First-principles data

dissociation of adsorbed cyclo[CH2CH2CH2CHCH] into cyclo[CH2CH2CHCHCH]* and H* on Mo(110) / r2SCAN+rVV10//rev-vdW-DF2 (remark: not checked against measurements) / energy of reaction with all species adsorbed separately -0.32 eV